{"compound": "trigonal N3VW", "space_group": "P3m1", "method": "r2SCAN", "D_calc [g/cm^3]": 10.06, "energy relative to competing phases [meV/atom]": 114, "cohesive energy [eV per atom]": 6.11, "total density of states (TDOS) at EF [per eV per atom]": 0.09}
{"compound": "Fe2NbIn", "space_group": "Fm-3m", "method": "r2SCAN+rVV10", "D_calc [g/cm^3]": 8.80, "cohesive energy [eV per atom]": 4.80, "total density of states (TDOS) at EF [per eV per atom]": 0.356}
{"compound": "monoclinic CoCuF8", "space_group": "C2/c", "method": "r2SCAN", "D_calc [g/cm^3]": 3.87, "cohesive energy [eV per atom]": 3.06}
{"compound": "triclinic C14Ca5Fe4MgO40", "space_group": "P-1", "method": "r2SCAN+U", "D_calc [g/cm^3]": 2.77, "energy relative to competing phases [meV/atom]": 14}
{"compound": "trigonal DyF6K3", "space_group": "P-31m", "method": "r2SCAN", "D_calc [g/cm^3]": 2.63, "energy relative to competing phases [meV/atom]": 103}
{"compound": "triclinic La2S6TiW", "space_group": "P-1", "system": "spin polarization neglected", "method": "r2SCAN+rVV10", "D_calc [g/cm^3]": 5.93, "cohesive energy [eV per atom]": 5.82, "total density of states (TDOS) at EF [per eV per atom]": 0.529}
{"compound": "orthorhombic HfMgZn2", "space_group": "Cmcm", "method": "r2SCAN", "D_calc [g/cm^3]": 7.70, "energy relative to competing phases [meV/atom]": 72, "cohesive energy [eV per atom]": 2.90, "total density of states (TDOS) at EF [per eV per atom]": 0.60}
{"compound": "monoclinic Fe2Rh3Si", "space_group": "P2/m", "method": "r2SCAN", "D_calc [g/cm^3]": 9.58, "energy relative to competing phases [meV/atom]": 10, "cohesive energy [eV per atom]": 5.53, "total density of states (TDOS) at EF [per eV per atom]": 0.33}
{"compound": "triclinic CrCuFePtW4", "space_group": "P-1", "method": "r2SCAN", "D_calc [g/cm^3]": 15.71, "energy relative to competing phases [meV/atom]": 87, "cohesive energy [eV per atom]": 6.23, "total density of states (TDOS) at EF [per eV per atom]": 0.51}
{"compound": "monoclinic HfO7RuTa", "space_group": "P21/c", "method": "r2SCAN+rVV10", "D_calc [g/cm^3]": 8.40, "energy relative to competing phases [meV/atom]": 46, "cohesive energy [eV per atom]": 6.75}
{"compound": "Ba2CaSe", "space_group": "P4/nmm", "method": "r2SCAN", "D_calc [g/cm^3]": 3.61, "energy relative to competing phases [meV/atom]": 84, "cohesive energy [eV per atom]": 3.28, "total density of states (TDOS) at EF [per eV per atom]": 0.50}
{"compound": "trigonal Pt3Se2", "space_group": "P-3m1", "method": "r2SCAN+rVV10", "D_calc [g/cm^3]": 12.33, "cohesive energy [eV per atom]": 4.87, "total density of states (TDOS) at EF [per eV per atom]": 0.56}
{"compound": "monoclinic CoCuNiS4Sn", "space_group": "P21", "method": "r2SCAN+rVV10", "D_calc [g/cm^3]": 4.73, "energy relative to competing phases [meV/atom]": 69, "cohesive energy [eV per atom]": 4.16}
{"compound": "sudovikovite (platinum diselenide)", "method": "r2SCAN+rVV10", "D_calc [g/cm^3]": 9.23, "cohesive energy [eV per atom]": 4.28, "total density of states (TDOS) at EF [per eV per atom]": 0.081, "experiment": "density = 9.53 g/cm³"}
{"compound": "FeTa2Te6", "space_group": "C2/m", "method": "r2SCAN+rVV10", "D_calc [g/cm^3]": 8.22, "energy relative to competing phases [meV/atom]": 77, "cohesive energy [eV per atom]": 4.32, "total density of states (TDOS) at EF [per eV per atom]": 0.38}
{"compound": "Co2Au2Se5", "space_group": "C2/m", "method": "r2SCAN+rVV10", "D_calc [g/cm^3]": 7.25, "cohesive energy [eV per atom]": 3.63, "total density of states (TDOS) at EF [per eV per atom]": 0.379}
{"compound": "monoclinic Ba2LuO5", "space_group": "P21/c", "method": "r2SCAN", "D_calc [g/cm^3]": 6.44, "energy relative to competing phases [meV/atom]": 62, "cohesive energy [eV per atom]": 5.50}
{"compound": "Y2HfFe6Ru3B6", "space_group": "R-3m", "method": "r2SCAN", "D_calc [g/cm^3]": 8.41, "cohesive energy [eV per atom]": 5.83, "total density of states (TDOS) at EF [per eV per atom]": 0.382}
{"compound": "MgSc3GeN5", "space_group": "Pm", "method": "r2SCAN", "D_calc [g/cm^3]": 4.23, "cohesive energy [eV per atom]": 5.59}
{"compound": "orthorhombic ordered Ba0.5Sr0.5In2", "space_group": "Imm2", "method": "r2SCAN", "D_calc [g/cm^3]": 6.05, "energy relative to competing phases [meV/atom]": 18, "cohesive energy [eV per atom]": 2.86, "total density of states (TDOS) at EF [per eV per atom]": 0.19}
{"compound": "tetragonal dicalcium stannide", "space_group": "P4/nmm", "method": "r2SCAN", "D_calc [g/cm^3]": 3.30, "energy relative to competing phases [meV/atom]": 94, "cohesive energy [eV per atom]": 3.15, "experiment": "Ca2Sn (Pnma): density = 3.47 g/cm³ (single crystal, 273 K)"}
{"compound": "NiScAlS4", "space_group": "Imma", "method": "r2SCAN+rVV10", "D_calc [g/cm^3]": 3.29, "energy relative to competing phases [meV/atom]": 35, "cohesive energy [eV per atom]": 4.95}
{"compound": "MgZn2GaN3", "space_group": "Cm", "method": "r2SCAN", "D_calc [g/cm^3]": 5.39, "energy relative to competing phases [meV/atom]": 25, "cohesive energy [eV per atom]": 3.54}
{"compound": "monoclinic Al4Bi4Sc", "space_group": "Pm", "method": "r2SCAN+rVV10", "D_calc [g/cm^3]": 7.33, "energy relative to competing phases [meV/atom]": 67, "cohesive energy [eV per atom]": 3.41, "total density of states (TDOS) at EF [per eV per atom]": 0.35}
{"compound": "orthorhombic GeRh4Te3", "space_group": "Cmcm", "method": "r2SCAN", "D_calc [g/cm^3]": 9.50, "energy relative to competing phases [meV/atom]": 92, "cohesive energy [eV per atom]": 4.42, "total density of states (TDOS) at EF [per eV per atom]": 0.58}
{"compound": "orthorhombic LaMo2N6Y", "space_group": "Pbca", "method": "r2SCAN", "D_calc [g/cm^3]": 5.41, "energy relative to competing phases [meV/atom]": -36, "cohesive energy [eV per atom]": 5.95}
{"compound": "trigonal Fe3Li4Na9O27Ti5Zr3", "space_group": "P3", "method": "r2SCAN", "D_calc [g/cm^3]": 3.97, "cohesive energy [eV per atom]": 5.52}
{"compound": "monoclinic CoSi2Sn", "space_group": "P2/c", "method": "r2SCAN", "D_calc [g/cm^3]": 5.80, "energy relative to competing phases [meV/atom]": 69, "cohesive energy [eV per atom]": 4.56, "total density of states (TDOS) at EF [per eV per atom]": 0.37}
{"compound": "Fe6Zn", "space_group": "C2/m", "method": "r2SCAN", "D_calc [g/cm^3]": 7.96, "energy relative to competing phases [meV/atom]": 18, "cohesive energy [eV per atom]": 4.20, "total density of states (TDOS) at EF [per eV per atom]": 0.54}
{"compound": "trigonal ordered Sc0.25Ga0.75N", "space_group": "P3m1", "method": "r2SCAN", "D_calc [g/cm^3]": 5.55, "energy relative to competing phases [meV/atom]": 111, "cohesive energy [eV per atom]": 4.89}
{"compound": "triclinic Fe2(S2)(SO4)2·22H2O", "space_group": "P-1", "method": "r2SCAN+rVV10", "D_calc [g/cm^3]": 1.83, "energy relative to competing phases [meV/atom]": 28, "cohesive energy [eV per atom]": 3.72}
{"compound": "tetragonal GaMn4V3", "space_group": "P4/mmm", "method": "r2SCAN", "D_calc [g/cm^3]": 6.80, "energy relative to competing phases [meV/atom]": -6, "cohesive energy [eV per atom]": 3.99, "total density of states (TDOS) at EF [per eV per atom]": 0.36}